Calculations on GeZrO4 [Pmmn] with PBEsol yield an average electron effective mass of 0.28 m0.
Calculations on MgMnTe2 [Cm] with PBEsol yield an average electron effective mass of 1.58 m0.
Calculations on MoS4Se2W2 [P3m1, trigonal] (ε_[0001] = +2%, uniaxial) with PBE+D3(BJ) (remark: doubtful) yield an average electron effective mass of 0.56 m0.
Calculations on KAgBr2 [P-3m1] with PBEsol yield an average electron effective mass of 0.29 m0.
Calculations on HfO6Zr2 [P-3m1, trigonal] (P = 7.5 GPa) with AM05 yield an average electron effective mass of 0.83 m0.
With PBE, we obtain for CdMgO6Sn2 [R3, rhombohedral] (ε_[0001] = +1.5%, uniaxial) an average electron effective mass of 0.22 m0.
With PBE, we obtain for an atomically thin sheet of SSeSn2 an average electron effective mass of 0.14 m0.
Calculations on As2GeOSi [Cc, monoclinic] (-1.2% isotropic strain within the (100) plane) with PBEsol yield an average electron effective mass of 0.32 m0.
Calculations on CsMoO8WY [P3m1, trigonal] with PBE yield an average electron effective mass of 1.54 m0.
Calculations on GaIn3Se3Te [P3m1, trigonal] with PBE+D3(BJ) (remark: doubtful: the gap is so narrow that the bands may be inverted) yield an average electron effective mass of 0.06 m0.
Calculations on chalcopyrite AgAlSe2 [I-42d] with PBE yield an average electron effective mass of 0.13 m0.
Calculations on Ca4O6Pd [R-3c, rhombohedral] ((0001) biaxial strain, ε_∥ = -3.6%, ε_⊥ = 0) with PBE yield an average electron effective mass of 1.69 m0.
Calculations on Hf2O10Zr3 [I4/mmm, tetragonal] with PBEsol yield an average electron effective mass of 0.83 m0.
When unstrained CdTe (zincblende, F-43m) is measured, the electron mass is 0.096 m_e (298 K). Calculations on sphalerite-type CdTe (ε_[110] = -2.4%, uniaxial) with r2SCAN yield an average electron effective mass of 0.09 m0.
With PBE, we obtain for AlBN2 [P-4m2, tetragonal] an average electron effective mass of 0.43 m0.
With mBJ, we obtain for Cd2MgS5Zn2 [R3m, rhombohedral] (P = 4 GPa) an average electron effective mass of 0.29 m0.
Measurements on unstrained InP (zincblende, F-43m) find an electron mass of 0.077 m_e (300 K). Calculations on ZB InP (+1% isotropic strain within the (001) plane) with PBE yield an average electron effective mass of 0.03 m0.
With optB88-vdW, we obtain for AlGaIn2O6 [Cm, monoclinic] (under +4.5% shear between [100] and [010]) an average electron effective mass of 0.19 m0.
Calculations on demicheleite-(I) (BiIS) [Pnma, orthorhombic] (uniaxial strain ∥ [100]: -4.5%, transverse dimensions constant) with r2SCAN+D3(BJ) yield an average electron effective mass of 0.36 m0.
With PBEsol, we obtain for BaSrTi2O6 [P4/mmm] an average electron effective mass of 0.56 m0.
With PBE, we obtain for RbMg4ScAs4 [P2/m] (+2% biaxial strain in the (001) plane) (remark: doubtful) an average electron effective mass of 0.42 m0.
Calculations on FS3ScSr2 [I4mm, tetragonal] (P = 4.5 GPa) with revPBE (remark: doubtful) yield an average electron effective mass of 0.35 m0.
With PBE, we obtain for spinel MgGa2O4 [Fd-3m] an average electron effective mass of 0.28 m0.
Calculations on Hf2LaO7Sc [C2, monoclinic] with optB88-vdW yield an average electron effective mass of 0.53 m0.